Calculated properties

[r2SCAN] magnesium rhodium oxide Mg2Rh3O8 (C2/m): Rh 4d partial density of states at the Fermi level per eV per Rh atom = 0.90, O 2p partial density of states at the Fermi level per eV per O atom = 0.23